formula & symmetry & method & remark & formation energy [eV/atom] \\
\hline
Ba₄Ga₃Pb & Pmm2, orthorhombic & GGA-PBEsol & - & -0.43 \\
Ir₃Si₄ & R3̄m, rhombohedral & RPA@r2SCAN & doubtful: it includes the strain energy of another functional's geometry & -0.46 \\